DFT results

BaRu6O12 (space group No. 85), neutral O-site vacancy (V_{O}), site 8g at 0.05 0.4 0.92, O-rich / r2SCAN / ΔE_f without atomic relaxation: 3.75 eV / total magnetic moment change ΔM: 1 Bohr magnetons
Ba5Bi3 (space group No. 193), (10-11) facet, outermost layer half a plane of Ba, subsurface Bi, Ba, BaBi, Ba, Bi, 2 Ba and Bi, from the bulk band edges / HSE06 / ionisation energy: 2.8 eV
CuIr2O6 (space group No. 136), neutral Cu-site vacancy (V_{Cu}), Cu-rich / r2SCAN / defect formation enthalpy ΔH_f: 2.8 eV
SrMg4Sn2 (space group No. 136), Si as a dilute alloying solute / r2SCAN (remark: it replaces Sn) / enthalpy of solution at saturation: 0.35 eV / solute misfit volume: -13.2 Å³ per solute atom
zinc-blende GeSi (space group No. 216), Ca dopant on a Ge site (Ca_{Ge}) / r2SCAN with HSE06 band edges (remark: further charges may be stable) / transition level ε(0/-) measured from the VBM: 0.49 eV / transition level ε(0/-) measured down from the CBM: 0.61 eV / transition level ε(-/2-) measured from the VBM: 0.73 eV / transition level ε(-/2-) measured down from the CBM: 0.37 eV
4H-silicon carbide, native C interstitial (C_{i}), in the growth that favours it most / r2SCAN with HSE06 band edges / defect formation energy with E_F halfway between the VBM and CBM: 6.40 eV
Ca2Ge7O16 (space group No. 117), (100) facet, outermost layer O, subsurface O and Ge, from the bulk band edges / HSE06 / CBM depth below vacuum: 4.0 eV
cesium tetraazidopalladate(II) (Cs2Pd(N3)4) (space group No. 14), P dopant on a N site (P_{N}), site 4e at 0.16 0.68 0.63 / r2SCAN with HSE06 band edges (remark: further charges may be stable) / no. of unpaired e⁻ (charge +1): 1 / no. of unpaired e⁻ (charge 0): 0.00